At the r2SCAN+rVV10 level, Ba2NbMoO6 (space group Fm-3m) shows a density of states within about 0.4 eV of the Fermi energy of 0.167 states/eV per atom, a spin polarization near the Fermi level of 41.15 % and a largest atomic spin magnetic moment of 1.681 μ_B.
At the DFT (PBEsol) level, AgCuAl2Se4 (space group Amm2, no. 38) shows a formation energy from the elements of -0.55 eV/atom.
According to DFT (PBEsol), ordered Zn0.1Cd0.3Hg0.6S0.2Te0.8 (space group Cm, no. 8) has a mixing energy relative to Cd2Hg3STe4 and Zn2Hg3STe4 in the R3m structure of -11.04 meV/atom.
At the rVV10 level, Hf2PtSe4Te2 (space group Cm, no. 8) (remark: without LO-TO splitting) shows an ω_max(Γ) of 222 1/cm.